MgZr$_3$C [Pm$\bar{3}$m, No. 221] by DFT-HSE06 → Poisson's ratio (Hill average) 0.202, longitudinal speed of sound in a polycrystal 6.946 km/s, transverse speed of sound in a polycrystal 4.245 km/s, elastic Debye temperature 521.2 K
TaSi [P2$_1$3, No. 198] by DFT-r2SCAN → Poisson's ratio (Hill average) 0.277, longitudinal speed of sound in a polycrystal 5.603 km/s, transverse speed of sound in a polycrystal 3.111 km/s, elastic Debye temperature 411.1 K
VCo3Se4 [P-43m] by DFT-PBEsol → Poisson's ratio (Hill average) 0.353, longitudinal speed of sound in a polycrystal 3.738 km/s, transverse speed of sound in a polycrystal 1.781 km/s, elastic Debye temperature 228.1 K
ordered Sr$_{0.5}$Ba$_{0.5}$Al [Amm2, No. 38] by DFT-PBEsol → Poisson's ratio (Hill average) 0.323, longitudinal speed of sound in a polycrystal 3.469 km/s, transverse speed of sound in a polycrystal 1.773 km/s, elastic Debye temperature 181.6 K
Zr$_3$As [Pm$\bar{3}$n, No. 223] by DFT-PBEsol → Poisson's ratio (Hill average) 0.348, longitudinal speed of sound in a polycrystal 4.752 km/s, transverse speed of sound in a polycrystal 2.296 km/s, elastic Debye temperature 285.1 K
ordered Zr$_3$In$_{0.5}$Ga$_{0.5}$ [Pm$\bar{3}$, No. 200] by DFT-PBEsol → Poisson's ratio (Hill average) 0.286, longitudinal speed of sound in a polycrystal 4.952 km/s, transverse speed of sound in a polycrystal 2.712 km/s, elastic Debye temperature 327.1 K
rock-salt barium monotelluride by DFT-r2SCAN → Poisson's ratio (Hill average) 0.255, longitudinal speed of sound in a polycrystal 3.312 km/s, transverse speed of sound in a polycrystal 1.898 km/s, elastic Debye temperature 177.8 K
LiScRhSb [F$\bar{4}$3m, No. 216] by optB88-vdW → Poisson's ratio (Hill average) 0.295, longitudinal speed of sound in a polycrystal 5.048 km/s, transverse speed of sound in a polycrystal 2.724 km/s, elastic Debye temperature 352.7 K
RuSn [Pm-3m] by PET-OMAD-S (machine-learned potential) → Poisson's ratio (Hill average) 0.317, longitudinal speed of sound in a polycrystal 4.925 km/s, transverse speed of sound in a polycrystal 2.548 km/s, elastic Debye temperature 335.1 K
Tl$_2$Te$_5$ [I4/m, No. 87] by DFT-PBEsol (remark: doubtful: two programs disagree under PBEsol) → Poisson's ratio (Hill average) 0.328
ordered Mg$_{0.75}$Hg$_{0.25}$Te [P$\bar{4}$3m, No. 215] by DFT-PBEsol → Poisson's ratio (Hill average) 0.356, longitudinal speed of sound in a polycrystal 3.329 km/s, transverse speed of sound in a polycrystal 1.576 km/s, elastic Debye temperature 163.5 K
MgZrNi$_4$ [F$\bar{4}$3m, No. 216] by DFT-PBEsol → Poisson's ratio (Hill average) 0.296, longitudinal speed of sound in a polycrystal 6.072 km/s, transverse speed of sound in a polycrystal 3.267 km/s, elastic Debye temperature 462.3 K
V3Zn [Pm-3n] by DFT-PBEsol → Poisson's ratio (Hill average) 0.394, longitudinal speed of sound in a polycrystal 5.828 km/s, transverse speed of sound in a polycrystal 2.433 km/s, elastic Debye temperature 348.6 K
ZrPt$_7$ [Fm$\bar{3}$m, No. 225] by DFT-PBEsol → Poisson's ratio (Hill average) 0.364, longitudinal speed of sound in a polycrystal 4.351 km/s, transverse speed of sound in a polycrystal 2.009 km/s, elastic Debye temperature 270.2 K
Sc$_3$AlPb [Pm$\bar{3}$m, No. 221] by DFT (LDA) → Poisson's ratio (Hill average) 0.253, longitudinal speed of sound in a polycrystal 4.425 km/s, transverse speed of sound in a polycrystal 2.545 km/s, elastic Debye temperature 288.6 K
PtPdCoNi [Imma] by DFT-PBEsol → Poisson's ratio (Hill average) 0.308, longitudinal speed of sound in a polycrystal 5.187 km/s, transverse speed of sound in a polycrystal 2.731 km/s, elastic Debye temperature 388.8 K
FeCoSn3Si [C2] by DFT-PBEsol → Poisson's ratio (Hill average) 0.266, longitudinal speed of sound in a polycrystal 4.970 km/s, transverse speed of sound in a polycrystal 2.806 km/s, elastic Debye temperature 365.8 K
Sc$_6$Al$_2$NO [Fm$\bar{3}$m, No. 225] by DFT-PBEsol → Poisson's ratio (Hill average) 0.198, longitudinal speed of sound in a polycrystal 7.986 km/s, transverse speed of sound in a polycrystal 4.903 km/s, elastic Debye temperature 632.8 K
LaCuGa [Imm2, No. 44] by DFT-PBEsol → Poisson's ratio (Hill average) 0.322, longitudinal speed of sound in a polycrystal 3.771 km/s, transverse speed of sound in a polycrystal 1.932 km/s, elastic Debye temperature 235.7 K
MgCdGa4O8 [F-43m] by DFT-PBEsol → Poisson's ratio (Hill average) 0.334, longitudinal speed of sound in a polycrystal 6.646 km/s, transverse speed of sound in a polycrystal 3.320 km/s, elastic Debye temperature 499.2 K
NbAgNi$_4$ [F$\bar{4}$3m, No. 216] by DFT-PBEsol → Poisson's ratio (Hill average) 0.298, longitudinal speed of sound in a polycrystal 6.045 km/s, transverse speed of sound in a polycrystal 3.245 km/s, elastic Debye temperature 467.7 K
Ba$_2$NiSeO$_6$ [Fm$\bar{3}$m, No. 225] by DFT-HSE06 (remark: not the ground state) → Poisson's ratio (Hill average) 0.268, longitudinal speed of sound in a polycrystal 5.899 km/s, transverse speed of sound in a polycrystal 3.321 km/s, elastic Debye temperature 474.6 K
LiZrRhSn [F$\bar{4}$3m, No. 216] by DFT (LDA) → Poisson's ratio (Hill average) 0.281, longitudinal speed of sound in a polycrystal 5.473 km/s, transverse speed of sound in a polycrystal 3.023 km/s, elastic Debye temperature 397.5 K
Ti6PdAg [Pm-3] by DFT-PBEsol → Poisson's ratio (Hill average) 0.338, longitudinal speed of sound in a polycrystal 5.667 km/s, transverse speed of sound in a polycrystal 2.805 km/s, elastic Debye temperature 372.7 K